{"formula": "Cu2GaAlSe2S2", "sg": "C2, monoclinic", "case": "at a temperature of 300 K", "xc": "r2SCAN meta-GGA", "third-order anharmonic force in classically sampled thermal configurations as a percent of the harmonic force": 21, "four-phonon share of heat-carrying phonon scattering in per cent": 13, "coherences' conductivity κC as a percentage of total lattice thermal conductivity": 2}
{"formula": "GeSiTe3", "sg": "P-31m", "case": "at 600 K", "xc": "r2SCAN+rVV10", "third-order anharmonic force in classically sampled thermal configurations as a percent of the harmonic force": 28, "four-phonon share of heat-carrying phonon scattering in per cent": 11, "coherences' conductivity κC as a percentage of total lattice thermal conductivity": 13}